formula; case; functional; remark; ⁶⁷Zn quadrupolar coupling constant C_Q [MHz]; ηQ
amorphous InGaZnO₄ cooled from the melt at 3 K/ps; "Zn atom (bonded to 4 O; 3.12 Å from the defect) at an O vacancy (charge 0; the missing O was bonded to 1 Ga and 3 Zn; nearest metals Ga at 1.6 Å, Zn at 1.8 Å, Zn at 1.8 Å, Zn at 3.1 Å and Ga at 3.4 Å)"; DFT (r2SCAN); "such values missed their lab check; a learned potential made the glass"; -27.7; 0.57